Simulation summary

compound  method  remark  density of the dielectric [g/cm³]  electronic contribution to the insulator's dielectric constant
amorphous B0.8Al0.2O1.5 on GaN  r2SCAN  a learned potential made the glass  1.84  2.09